Computed values

When Mn1 Se2 Ti6 (space group P-62m, hexagonal) is calculated with r2SCAN meta-GGA, the optical reflectivity R at 450 nm is 50 %, the optical reflectivity R at 550 nm is 55 %, the optical reflectivity R at 633 nm is 60 % and the optical reflectivity R at 650 nm is 60 %.
When Br6 Mg1 Rb1 Tl1 (space group P312, trigonal) is calculated with r²SCAN+rVV10, the occupation n_4p per Rb atom is 6.0, the band center ε_4p − E_VBM of occupied Rb states is -8.91 eV, the occupation n_6s per Tl atom is 1.1, the band center ε_6s − E_VBM of occupied Tl states is -5.34 eV, the occupation n_6p per Tl atom is 1.4 and the occupation n_4p per Br atom is 5.5.
We ran r2SCAN meta-GGA on Ba1 Ga4 Pd1 Pt2 (space group R-3m, rhombohedral) and found that its nearest-neighbour Pt–Ga distance is 2.60 Å, its nearest-neighbour Pd–Ga distance is 2.64 Å and its nearest-neighbour Ba–Ga distance is 3.34 Å.
We ran r2SCAN meta-GGA on C2 Cs1 O6 Tl2 (space group P-1, triclinic) and found that its electric field gradient (EFG) V_zz at carbon nuclei is 2.79 ×10²¹ V/m² and its (V_xx − V_yy)/V_zz at the C site is 0.40.